DFT results

Q: What does r²SCAN+rVV10 give for N2O(ads) on clean Ni(111) (coverage 1.20 per nm², intact) (remark: at best metastable, as a reacted form is lower in r2SCAN+rVV10)?
A: The shortest bond from adsorbate N to surface Ni is 1.84 Å, the shortest bond from adsorbate O to surface Ni is 1.93 Å, the largest change in N-N bond length on adsorption is 0.178 Å and the largest change in N-O bond length on adsorption is 0.160 Å.